{"compound": "O-terminated diamond(110)–TiAl interface", "method": "r²SCAN", "interface energy [J/m²]": -4.57}